At the DFT-r2SCAN level, ScCrS<sub>3</sub> [R-3] shows a gap slope with pressure of -12.4 meV/GPa, a calculated gap slope with log volume of 1.16 eV, a calculated least direct gap slope with log volume of 0.39 eV, a log moment slope with log volume of 0.36 and a hydrostatic bulk modulus of 93.7 GPa.

At the r2SCAN+rVV10 level, Mg<sub>4</sub>TeSe<sub>3</sub> [R3m] shows a gap slope with pressure of 54.4 meV/GPa, a calculated gap slope with log volume of -2.55 eV, a calculated least direct gap slope with log volume of -2.55 eV and a hydrostatic bulk modulus of 46.9 GPa.

According to r2SCAN+rVV10, Gd<sub>3</sub>Au<sub>3</sub>Bi<sub>4</sub> [I-43d] has a gap slope with pressure of 21.0 meV/GPa, a calculated gap slope with log volume of -1.68 eV, a calculated least direct gap slope with log volume of -1.79 eV, a log moment slope with log volume of 0.03 and a hydrostatic bulk modulus of 79.9 GPa.

According to DFT-r2SCAN, NaNb<sub>6</sub>O<sub>15</sub>F [Amm2] has a gap slope with pressure of 10.1 meV/GPa, a calculated gap slope with log volume of -1.62 eV, a calculated least direct gap slope with log volume of -2.25 eV and a hydrostatic bulk modulus of 159 GPa.